DFT results

La₂PdZn [P2₁/m, no. 11] by PBEsol (remark: without LO-TO splitting) => top zone-centre optical mode 155 cm-1
NaSr₂InBr₆ [R3, no. 146], neutral v_Br (site 1 of 2), 30 atoms/cell by rMGGAC => net μ_spin per cell 1 Bohr magnetons, maximum spin magnetic moment on a single atom 0.199 Bohr magnetons
zeta-Fe2N-type W₂C by SCAN+rVV10 => DOS near EF (about ±0.4 eV) 0.456 states/eV per atom
FeCo₂Ga [Fm-3m, no. 225], Cd_Fe, 1 of 8 replaced by r2SCAN => lattice parameter a 5.713 Å, ⟨d⟩ from the doped site to its 8 NNs 2.550 Å, relative change in mean atomic volume 2.237 %
BaRhPtIn₂ [P4/nmm, no. 129], (100) facet, 7.0 Å slab by r2SCAN => E_vac − EF 3.6 eV
AlB₃P₂As₂ [P3m1, no. 156] by MACE-MPA-0 (machine-learned potential) (remark: doubtful: it relaxed to a cell whose proportions differ from the given one's by over 8%) => GH 41.74 GPa, isotropic Young's modulus in the Voigt–Reuss–Hill (VRH) scheme 110.3 GPa, second-order elastic constant C11 148.3 GPa, second-order elastic constant C12 55.26 GPa, second-order elastic constant C13 86.09 GPa, second-order elastic constant C33 197.4 GPa
MnAl [P4/mmm], Sc substituting for Mn, 1 in 16 by PBEsol => DOS near EF (about ±0.4 eV) 0.629 states/eV per atom, spin polarisation in the vicinity of the Fermi level -33.35 %, net μ_spin per cell 33.24 Bohr magnetons, maximum spin magnetic moment on a single atom 2.547 Bohr magnetons
TiAg2Al9 [P4/mmm], Zn substituting for Ag, 1 in 8 by r2SCAN => substitution energy -0.3 eV
Al₇N₂As₅ [Cm, no. 8] by r²SCANh => calculated largest Eg near the Fermi energy 0.549 eV, calculated energy gap between occupied and unoccupied states 0.549 eV
zinc-blende GaP [F-43m], Cl substituting for P, 1 in 16 by r2SCAN => lattice parameter a 5.478 Å, ⟨d⟩ from the doped site to its 4 NNs 2.651 Å, relative change in mean atomic volume 1.450 %
Y2RhSi2, (100) film, about 13 Å thick (on the ordered crystal's own axes) by r2SCAN => calculated electronic band gap 0.0 eV
Zr₄H₃F [I-42m, no. 121] by PBEsol => calculated electronic band gap 0.0 eV